Formula & Space group & System & Functional & Remark & Result \\
\hline
Sr(OH)$_{2}$ (strontium dihydroxide) & Pnma & sodium-on-strontium substitution & r²SCAN with HSE06 band edges & further charges may be stable & number of unpaired electrons per defect of charge 0 1; number of unpaired electrons per defect of charge -1 0.00 \\
CuCaN & P4$_{2}$/mmc & calcium-on-copper antisite defect & HSE06 hybrid DFT & further charges may be stable & donor level (0/+) above E$_{v}$ 1.37 eV; donor level (0/+) below E$_{c}$ 0.01 eV \\
olivine-type Mg$_{2}$SiSe$_{4}$ & - & electron self-trapping & r2SCAN meta-GGA & no self-trapped carrier was found & E$_{ST}$ 0.00 eV \\
Ga$_{2}$SrGe$_{2}$O$_{8}$ & P2$_{1}$/c & gallium-on-strontium antisite defect, growth conditions most conducive to defect formation & r²SCAN with HSE06 band edges & - & formation energy for E$_{F}$ in the middle of the band gap 3.00 eV \\